DFT results

Si substituting for Co at the coincidence interface of B20 CoSi(001) with TiN(001), one antisite atom per 0.77 nm², matched at 4:9 surface cells, rotated by 0°, TiN strained by -2.4% and -2.4%; r²SCAN (remark: this method missed its lab check; an idealized interface, with no sites tried inside the TiN; the host has moments that may be an artifact; the interface was relaxed in a higher electronic state); negative of the Rice–Wang embrittling potency for an antisite atom on the CoSi fracture surface -0.44 eV; ΔW_sep, antisite on the CoSi fracture surface, per unit area -0.09 J m⁻²
Al substituting for Ru at the Σ3 (112)[1-10] symmetric tilt grain boundary in RuAl with the CsCl structure, one antisite atom per 0.87 nm²; GGA-PBEsol (remark: not checked against measurements); Rice-Wang change in cleavage energy per antisite atom, negative when the antisite atom embrittles, with the atom at its minimum-energy site on either fracture surface -1.62 eV
Al substituting for Ni at the Σ7 (321)[-111] symmetric tilt grain boundary in CsCl-type NiAl, one antisite atom per 0.92 nm²; r²SCAN (remark: not checked against measurements); change in interfacial cohesion per antisite atom from the Rice-Wang thermodynamic model (negative = embrittling), antisite atom staying in the site where the cleavage finds it -0.41 eV; change in the work of separation per area (antisite atom left where the cleavage finds it) -0.07 J/m²; free-surface segregation energy from a substitutional site in bulk NiAl (negative if bound) (antisite atom left where the cleavage finds it) -1.30 eV